the gas-phase reaction CH3CH(CH3)NHCCH → CH3CHNHCCH + CH3 | a collision-limit estimate on ωB97M(2)//PBE0-D3(BJ) with Lindemann falloff (remark: not checked against measurements) | log₁₀ k_ub (s⁻¹), upper bound at T = 300 °C and p(N2) = 100 Pa -13.0